{"formula": "Ir(111) with one fcc-bound O atom per four top-layer Ir atoms (2×2 periodicity)", "case": "I atom (bonded to 3 Ir of the surface) of reacted SiH2I2 (split into HISi (on Ir and O), OH (with O from the slab, with no bond to the surface) and I (on Ir)), adsorbed at a surface density of 0.98 × 10¹⁴ per cm²", "xc": "r2SCAN ΔSCF on r2SCAN+rVV10 geometries", "remark": "its lab check passed, but had no case like this; other products may be lower", "core-level I 3d5/2 binding energy (from the Fermi level, calibrated to one measured line) [eV]": 619.36}
{"formula": "fragmentation pathway [AlFBr2]⁺ → AlBr2 + [F]⁺ (gas phase)", "xc": "ωB97M-V//ωB97X-D3(BJ)", "remark": "not checked against measurements", "dissociation energy at 0 K [eV]": 13.21}
{"formula": "ScAl7N8 (scandium aluminum nitride)", "sg": "Cm, #8", "case": "Na interstitial (Na_i), alloy with ordered site occupancies", "xc": "HSE06", "remark": "a lower state may be missing; the carriers may be the host's own; a further charge may be stable; this method missed its lab check", "highest stable charge [e]": 1, "lowest stable charge [e]": 0.00}
{"formula": "BPSG (Si28B6P4O75 model, Si:B:P = 14:3:2)", "case": "reaction P=O + H2O → P(OH)-OH of one molecule with one P=O bond, at an individual P=O group chosen for a low-lying transition state, bond distance 1.45 Å, target P bearing 4 O, the group's O linked to 1 P", "xc": "transition-state theory on r2SCAN+rVV10", "remark": "not checked against measurements; the glass is a bond-switching model; other bonds change too; the highest of 2 saddles; rough, as the saddle's unstable mode wasn't resolved; a higher saddle may lie on the way; no tunnelling or back reaction", "log10 of the rate per bond in s⁻¹ (in equilibrium with the gas at 1 bar, 400 °C)": -1.1, "log10 of the rate per bond in s⁻¹ (in equilibrium with the gas at 1 bar, 900 °C)": 1.3}
{"formula": "amorphous Si3N4 with surface densities of 4.3 NH2 and 4.3 NH per nm²", "case": "reaction N-[C2H6ClSi]* + MoCl5 → N-MoCl4* + [C2H6ClSi]Cl at a full inhibitor layer of dichlorodimethylsilane (bound by SiMe2Cl2 + H* → SiC2H6Cl* + HCl; 2.6 per nm²), less one molecule per cell,, A = 1.16 nm² per cell", "xc": "r2SCAN+rVV10", "remark": "not checked against measurements; a structure isn't fully relaxed; from a constrained structure, not a true saddle; its edge-sharing tetrahedra may be unusually reactive; one patch of a glass that a learned potential made; the slab has a lower form", "transition-state energy (relative to the separated reactants) [eV]": 3.23, "activation barrier (from the adsorbed state) [eV]": 4.42}
{"formula": "SiOCH, modeled as methylated amorphous SiO2 with 2.8 Si-CH3 and 1.4 OH per nm²", "case": "reaction O-H* + MoOF4 → O-MoOF3* + HF, lateral cell area 1.45 nm², under 10 Pa of gas", "xc": "transition-state theory on r2SCAN+rVV10", "remark": "this method missed its lab check on sticking probabilities; one patch of a glass that a learned potential made; the slab may have a lower form", "Arrhenius activation energy of the reaction from the adsorbed state (250 °C) [eV]": 0.74, "log10 of the prefactor of the reaction from the adsorbed state in s⁻¹ (250 °C)": 12.4, "log10 of the rate constant of the reaction from the adsorbed state in s⁻¹ (250 °C)": 5.3, "log10 of the reverse rate constant in s⁻¹ (250 °C)": 8.3, "log10 of the reaction probability per collision (250 °C)": -4.1}
{"formula": "elementary step C2H2* → 2CH* on NiSi(111) (Ni/Si-terminated)", "xc": "optB88-vdW//rev-vdW-DF2", "remark": "not checked against measurements", "reaction energy (each species adsorbed separately) [eV]": 0.20}
{"formula": "Ru(0001)-(2×2) with 0.25 ML of O in hcp sites", "case": "Cl atom (bonded to Si, and to Ru of the surface) of intact adsorbed SiCl2, adsorbed at a surface density of 0.99 × 10¹⁴ per cm²", "xc": "PBEsol ΔSCF on r2SCAN+rVV10 geometries", "remark": "not checked against measurements; a bond of the surface opens", "core-level Cl 2p3/2 binding-energy shift (relative to Cl bonded to Si in gaseous SiCl2, after adding the adsorbate-free surface's work function) [eV]": -2.04}
{"formula": "cubic BAs", "sg": "F-43m, no. 216", "case": "Zn replacing B, q = -1", "xc": "r²SCAN", "remark": "such values missed their lab check", "initial-state As 3d binding-energy shift from the perfect crystal (mean over 4 atoms 2.3 Å from the defect's centre) [eV]": -1.10}
{"formula": "amorphous HfO2 with 6.7 OH per nm²", "case": "reaction O-H* + HfCpCl3 → O-Hf(C5H5)Cl2* + HCl (HfCpCl3 = trichloro(cyclopentadienyl)hafnium) at a full inhibitor layer of (dimethylamino)trimethylsilane (bound by SiMe3(NMe2) + H* → SiC3H9* + C2H7N; 2.5 per nm²), 1.19 nm² cell, gas at 10 Pa", "xc": "transition-state theory on HSE06-D3(BJ)//r2SCAN+rVV10", "remark": "not checked against measurements; from a constrained structure, not a true saddle; one patch of a glass that a learned potential made; with estimated vibrations", "log10 of the net rate per site in s⁻¹, ignoring competing reactions (150 °C)": -11.0, "log10 of the net rate per site in s⁻¹, ignoring competing reactions (250 °C)": -9.5, "log10 of the net rate per site in s⁻¹, ignoring competing reactions (350 °C)": -8.4}
{"formula": "amorphous form of InGaZnO4", "case": "O atom (bonded to 2 Ga and 1 Zn; 3.82 Å from the defect) at an O vacancy (charge 0; the missing O was bonded to 2 Ga and 1 Zn; nearest metals Ga at 1.6 Å, Ga at 1.6 Å, Zn at 2.0 Å, Zn at 3.8 Å and In at 3.8 Å)", "xc": "r²SCAN", "remark": "not checked against measurements; a learned potential made the glass; with the core hole its sign may differ", "initial-state O 1s binding-energy shift (relative to its element's mean in the defect-free film) [eV]": 0.68, "initial-state O 1s binding-energy shift (relative to the same atom without the defect) [eV]": -0.01}
{"formula": "bilayer of H-WSTe (S-W-Te from the bottom) on MoSe2 in AbA BcB stacking", "case": "site order bottom to top, uppercase = anion, coherently strained layers", "xc": "r2SCAN+rVV10", "remark": "not checked against measurements", "interlayer spacing between the facing atomic planes [Å]": 3.120, "electrostatic potential step (vacuum above minus below) [mV]": 1369.7, "interlayer shear mode of rigid layers [cm-1]": 16.5, "interlayer breathing mode of rigid layers [cm-1]": 27.6, "electron transfer from the lower layer to the upper [×10¹² cm⁻²]": 3.47}
{"formula": "anatase TiO2 co-doped with 1 Er on Ti and 1 F on O sites per 8 formula units", "case": "lowest-energy arrangement identified, unstressed, Cm, a ≤ b in the ideal anatase setting", "xc": "PBEsol", "remark": "not checked against measurements; functionals disagree on whether it's polar; the cell is polar, so this may be a frozen ferroelectric's response; includes local shifts around the defects", "ionic polarization from formal charges [μC/cm²]": 4.8}
{"formula": "substitutional Cu on the Si sublattice at the (211) twin boundary in C11b WSi2", "case": "substitutional at a Si site 2.5 Å from the GB plane, one solute per 0.85 nm²", "xc": "r²SCAN", "remark": "not checked against measurements", "segregation energy from a substitutional site in bulk WSi2 (negative if bound) [eV]": -0.15}
{"formula": "junction formed by inserting 7 atomic layers of (110)-oriented bcc tantalum between two (110) faces of bcc tungsten", "case": "bottom-up layer order, up to 2.7% applied strain, close-packed rows parallel", "xc": "r²SCAN", "remark": "an idealized interface", "interlayer spacing (between the lower W and the Ta) [Å]": 2.28, "shortest W-Ta distance (between the lower W and the Ta) [Å]": 2.79}
{"formula": "gas-phase reaction C6H5NH2 + Si(NH2)4 → NH3 + Si(NH2)3(NHC6H5)", "case": "second reactant: a molecular model of an amino group; surface modeled: silicon nitride", "xc": "ωB97X-D3(BJ)", "H-N distance (new bond in the first product) [Å]": 1.01, "H-N Mayer bond order (new bond in the first product)": 1.00, "Si-N distance (new bond in the second product) [Å]": 1.73, "Si-N Mayer bond order (new bond in the second product)": 1.07, "Hirshfeld charge on the Si in the second product [e]": 0.48}